Computed values

Crystal  Symmetry  Functional  Remark  Transverse speed of sound in a polycrystal [km/s]  Elastic Debye temperature [K]
LaYTa2O8  P2  MACE-MPA-0 (machine-learned potential)  -  2.789  390.3
Sr3CaSi8  C222  PET-OMAD-S (machine-learned potential)  -  3.374  399.8
Ta4N4Se3S  I4mm  PET-OMat-S (machine-learned potential)  -  2.646  367.2
In4Te3S3  P1  DFT (PBEsol)  -  1.581  167.0
MgZn3Se4  P-43m  PET-MAD-S 1.6 (machine-learned potential)  -  2.345  272.1
monoclinic AlInN6Sc2Y2  Cm, #8  PET-OMat-S (machine-learned potential)  -  4.360  619.5
Zn3Cd5S4Se2Te2  Cm  PET-MAD-S 1.6 (machine-learned potential)  -  1.921  216.6
tetragonal zinc aluminum gallium selenide (ZnAlGaSe4)  I-4, #82  DFT (PBE)  -  2.287  258.3
Ca4Se3SO12  Pm  MACE-MPA-0 (machine-learned potential)  -  2.847  385.8
orthorhombic intermetallic Ta2Mo  Fmmm, #69  DFT (PBE)  -  2.171  280.7
rhombohedral Hg2SSe2TeZn2  R3m, #160  DFT-LDA  doubtful: the k-mesh, or the interpolation on it, may be too coarse  1.260  145.6
Cd3HgSeTe3  Cm  Stillinger-Weber (force field)  -  1.772  185.1
triclinic Cd2MgS3TeZn  P1, #1  PET-OMat-S (machine-learned potential)  -  2.118  238.6
tetragonal aluminum gallium phosphide (AlGaP2)  P-4m2, #115  PET-MAD-S 1.6 (machine-learned potential)  -  3.859  466.8
CdAl2  Immm  DFT (PBEsol)  -  1.742  222.7
cubic intermetallic AgPd3  Pm-3m, #221  DFT (PBE)  -  1.998  266.6
Sn2GeC3Si4  Cm  MACE-MPA-0 (machine-learned potential)  doubtful: it relaxed to a cell whose proportions differ from the given one's by over 8%  2.811  371.0
MgZn2CdO4  Pm  SevenNet-l3i5 (machine-learned potential)  -  2.502  353.1
HfZrCrN3  I4mm  DFT (PBE)  -  3.939  580.9
orthorhombic BeCd2Mg3S8Zn2  Cmm2, #35  PET-OMat-S (machine-learned potential)  -  2.731  326.1
tetragonal intermetallic Pd3Pt5  I4/mmm, #139  PET-OMat-S (machine-learned potential)  -  1.592  215.6
trigonal CaMg4O24PbS6  P-3, #147  SevenNet-l3i5 (machine-learned potential)  -  3.152  437.2
monoclinic Ba4Cl7I  Pm, #6  PET-OMAD-S (machine-learned potential)  -  1.661  179.3
monoclinic S3SeSi2  C2, #5  SevenNet-l3i5+D3(BJ) (machine-learned potential)  -  2.547  298.6